DFT (PBEsol) predicts that Nb8Sn3AuC4 (space group Imm2) (remark: doubtful) has a mixing energy relative to Nb2AuC and Nb2SnC in the P63/mmc structure of -10.17 meV atom⁻¹.